First-principles data

one-shot HSE06 on r²SCAN+rVV10 orbitals and geometries gives a substrate-free HfO2 film 5 cation layers thick, cut parallel to the (111) plane of the cubic Fm-3m crystal (at +3% biaxial strain, bare, held to its symmetry) (remark: not checked against measurements) an energy of the equally strained crystal that it was cut from relative to the bulk monoclinic (P21/c) phase without strain of 295.2 meV per cation.
one-shot HSE06 on r²SCAN+rVV10 orbitals and geometries predicts that an unsupported (101) nanosheet comprising 8 cationic layers of orthorhombic Pca21-Hf0.5Zr0.5O2 (polar axis c, Hf and Zr in alternate planes, at +3% biaxial strain, with 1 × (OH⁻ added on the positive face and H⁺ added on the negative face) per 39 Å² cell) (remark: not checked against measurements) has an energy of the equally strained crystal that it was cut from relative to the bulk monoclinic (P21/c) phase without strain of 127.4 meV per cation.
one-shot HSE06 on r²SCAN+rVV10 orbitals and geometries gives a free-standing (110) slab of tetragonal (P42/nmc) ZrO2 with 6 cation layers (ε∥ = +1.5% (biaxial), both faces clean, symmetry constraints on, (hkl) in the 3.6 × 3.6 × 5.2 Å setting) (remark: not checked against measurements) an energy of the equally strained crystal that it was cut from relative to the bulk monoclinic (P21/c) phase without strain of 119.0 meV per cation.